Computed values

anti-NiAs-type NNb, neutral niobium vacancy, 36-atom supercell, N-rich conditions | PBE (remark: doubtful: it includes the strain energy of another functional's geometry) | E_f -0.94 eV